Calculations on HfCl4 adsorbed on a full inhibitor layer of butylamine (bound by BuNH2 + OH* → C4H10N* + H2O; 4.2 per nm²), less one molecule per cell, on OH-terminated amorphous HfO₂ (6.7 OH nm⁻²) (surface cell area 1.19 nm²) with r²SCAN+rVV10 (remark: one patch of a glass that a learned potential made) yield a shortest adsorbate–surface Cl–Hf distance (Cl of the adsorbate, Hf of the surface) of 3.07 Å, a shortest adsorbate–surface Hf–O distance (Hf of the adsorbate, O of the surface) of 2.08 Å, a Hf height of the precursor above the pristine layer's top heavy atom of -3.3 Å and a sum of the Bader net atomic charges over the adsorbed molecule of -0.17 e.